DFT results

Sc4Si3 (Pnma) by DFT-r2SCAN → formation energy -0.75 eV/atom
LiAg2Cl3 (P-3m1, #164) by DFT-r2SCAN → density 4.57 g/cm³, energy above competing phases 15 meV/atom, cohesive energy 2.96 eV/atom